Computed values

| Compound | Symmetry | Case | Functional | Remark | Result | expt. |
|---|---|---|---|---|---|---|
| monoclinic NiWO4 | - | - | r²SCAN+U+rVV10 | - | shear modulus 78 GPa; Young's modulus of elasticity 204 GPa | - |
| Ra2Mg16Ga | R3m | compare: mixture | RPBE | - | V0 (RPBE) 27.85 Å3/atom; RPBE formation energy -0.042 eV per atom | - |
| AuZn3 | P6_3/mmc | - | r2SCAN meta-GGA | - | crystallographic density Dx 11.01 g/cm^3; E_hull (compound itself excluded from the hull) 16 meV/atom; E_coh per atom 2.10 eV per atom; electronic density of states at the Fermi level N(EF) 0.21 per eV per atom | - |
| TiPt2Cu(111) | P4/mmm | - | the study of adsorption in HSE06 (starting from r²SCAN's structures) | - | HSE06-calculated hydrogen adsorption energy ΔE_H -0.57 eV; CO adsorption energy (HSE06) -1.179 eV; HSE06 adsorption energy of H relative to that of CO 0.61 eV | - |
| MgRh6SiAs3 | P-6m2 | - | r2SCAN meta-GGA | - | volume 14.8 Å3/atom | - |
| Ti3Ni4Si4 | Immm | (015) surface, no spin | r2SCAN meta-GGA | - | E_vac − EF 4.42 eV | - |
| GdLu3S6 | P2_1/m | - | r2SCAN meta-GGA | - | formation energy -2.33 eV per atom | - |
| TaMn2 Laves phase(10-10) | - | - | r2SCAN meta-GGA | - | specific surface energy 2.53 J m-2 | - |
| ZnGa2Ge3Te2 | C2 | neutral Te-site vacancy (VTe) | r2SCAN meta-GGA | - | total magnetic moment difference (cell with one vacancy minus perfect cell) 0.00 μ_B | - |
| Na3Ag3W2O6F6 | R-3 | - | DD-r²SCANH with spin-orbit coupling | - | Eg^dir − Eg (DD-r2SCANH) 0.21 eV | - |
| K2Zn3S4 | Ibam | - | r2SCAN meta-GGA | - | net spin moment 0.00 Bohr magnetons per atom | - |
| InGa17O18(AsO4)6 | P1 | - | r²SCANh | - | net spin moment 0.00 Bohr magnetons per atom | - |
| Ag7MgAu8F32 | I422 | - | PBE0 | - | crystallographic density Dx 6.74 g/cm^3; E_hull (compound itself excluded from the hull) 61 meV/atom | - |
| Ca5Al2Si2N8 | Pbcn | neutral N-site vacancy (VN), nitrogen chemical potential at its upper limit | r2SCAN meta-GGA | - | ΔEf 4.45 eV | - |
| Cu16In8Al7AsSe16S16 | P1 | - | r²SCANh | - | formation energy -0.72 eV per atom | - |
| Ga7AlO12 | P-1 | - | r²SCAN+rVV10 | - | effective mass of electrons 0.29 m0 | - |
| Pb2HfTiO6 | I4mm | - | r2SCAN meta-GGA | - | net spin moment 0.00 Bohr magnetons per atom | - |
| Y2ZrO5 | P2_1/c | - | r2SCAN meta-GGA | - | net spin moment 0.00 Bohr magnetons per atom | - |
| In2GeSe4 | C2/m | Al substituting for Ge (AlGe) | a hydrogen-like model (on r²SCAN+rVV10's band mass) | a hydrogen-like estimate | depth of the defect donor level from the conduction band edge (HSE06 hybrid functional) 0.00 eV; HSE06 energy separation between the deepest defect level and the nearest band edge 0.00 eV | - |
| La5Al9 | R-3m | - | r2SCAN meta-GGA | - | crystallographic density Dx 4.71 g/cm^3; E_hull (compound itself excluded from the hull) 18 meV/atom; E_coh per atom 4.23 eV per atom; electronic density of states at the Fermi level N(EF) 0.67 per eV per atom | - |
| Mo2N | I41/amd | - | r2SCAN meta-GGA | - | bulk modulus B0 320 GPa | Mo2N (phase not stated): bulk modulus 301 GPa |
| ErBiTe3 | R3m | neutral Te-site vacancy (VTe), tellurium chemical potential at its upper limit | r²SCAN+rVV10 | - | ΔEf 2.10 eV | - |
| Ag2CuPO4 | P1 | Cr substituting for Cu (CrCu) | the study of a defect (r²SCAN, against HSE06's band edges) | - | defect formation energy (DFE) with EF at the center of the band gap, under defect-favoring growth conditions 2.65 eV | - |
| Ag2HgGeSeS3 | Pc | neutral S-site vacancy (VS), sulfur chemical potential at its upper limit | r²SCAN+rVV10 | - | ΔEf 1.40 eV | - |